Simulation summary

When 1T-titanium ditelluride (P3̄m1) is calculated with r2SCAN+rVV10, the barrier to sliding is 3.48 meV/Å² and the barrier to sliding, at the harder gap if there are two is 3.48 meV/Å².

When BaO₉Si₃V (Cc) is calculated with r2SCAN+U (remark: the magnetic order is undecided), the largest atomic moment is 0.80 μB, the magnetisation is 0.06 T and the lead of parallel spins over the best other order is 0.1 meV per magnetic atom.

We ran HSE06+D3 on GeSb₄Se₇ (P3̄m1) and found that its magnetic moment is 0.0 μB/atom.

When AuCu₄Hf (F4̄3m) is calculated with DFT (r2SCAN), the formation energy is -0.3 eV/atom.

We ran DFT (r2SCAN) on GeO₁₄Ti₃Y₄ (R3̄m) and found that its shear modulus is 115 GPa and its Young's modulus is 290 GPa.

When B₂HoO₆Sc (R3̄) is calculated with derived from a search for surface states (r2SCAN) (remark: may differ on a face or cut of like energy; 4f levels left out), the share of the crystal's semilocal gap that the face keeps is 90 %.

When K3V3O8 (P-3m1) is calculated with r2SCAN+rVV10, the volume is 14 Å³/atom.

We ran G0W0 with spin-orbit coupling on Hf₄O₃₂SnSr₂₃ (Cmmm) and found that its computed band gap is 4.2 eV.

When As₂Hf₃Ru₃Si (P6̄2m) is calculated with DFT (r2SCAN), the density is 11.85 g/cm³, the energy above competing phases is -37 meV/atom, the cohesive energy is 6.33 eV/atom and the states at Fermi level is 0.51 per eV per atom.

We ran r2SCAN+rVV10 on Sb₂SrZn₂ (P3̄m1) and found that its density is 5.73 g/cm³, its energy above competing phases is -34 meV/atom, its cohesive energy is 2.77 eV/atom and its states at Fermi level is 0.01 per eV per atom.

When the (1 1 0) Mo₂TaTi₂ surface (I4/mmm) is calculated with DFT (r2SCAN) (remark: on (110), O next to Ti, H to Mo and Ti), the barrier to splitting adsorbed H2O in r2SCAN is 0.13 eV and the transition-state energy for splitting H2O in r2SCAN is -0.723 eV.

When the (2 1 1) B2 IrSc surface (Pm3̄m) is calculated with DFT (r2SCAN), the work function is 3.5 eV.

When a neutral O vacancy in PbAs2O6 (P-31m) is calculated with DFT (r2SCAN), the change of the net moment by a vacancy is 0.00 μB.

We ran hybrid DFT (HSE06) on neutral V_O in monoclinic strontium aluminate and found that its change of the net moment by a vacancy is 0.00 μB.

When ordered HgTe₀.₇₅S₀.₂₅ (P4̄m2) is calculated with DFT (r2SCAN), the volume is 33 Å³/atom.

When CeRhSi2 (Cmcm) is calculated with DFT (r2SCAN), the formation energy is -1.0 eV/atom.

We ran DFT (r2SCAN) on a (0 1 0)-oriented surface of lanthanum diphosphide (LaP₂) (Cc) and found that its adsorption energy of whole H2 in r2SCAN is -0.14 eV.

We ran r2SCAN+rVV10 on neutral V_Te in BiHoTe₃ (R3m) (Te-rich regime) and found that its formation energy is 2.1 eV.

When the (0001) FeGaO₆Te surface (P3̄1c) is calculated with DFT (r2SCAN), the ionization potential is 8.7 eV.

When As₄In₂O₁₆Sr₃ (P2₁/c) is calculated with hybrid DFT (HSE06), the volume is 14 Å³/atom.

When the (021) surface of Hf3SnO8 (P2) is calculated with DFT (r2SCAN), the surface energy is 1.6 J/m2.

We ran DFT (r2SCAN) on ordered CdGe₀.₅Si₀.₅N₂ (I4̄) and found that its volume is 12 Å³/atom.

When BiCdClS₂ (Pnma) is calculated with r2SCAN+rVV10, the bulk modulus is 49 GPa.

We ran DFT (r2SCAN) on the (0 0 1) ReW₄ surface (Fmmm) and found that its surface energy is 3.3 J/m2.